Compound  Symmetry  Method  Remark  Highest phonon wavenumber at q = 0 (without LO–TO splitting) [1/cm]
strontium hafnium oxide (SrHfO$_{3}$)  Cmcm, #63  r2SCAN  without LO-TO splitting  742
Mg2SnO4  Imma  HSE06  without LO-TO splitting  752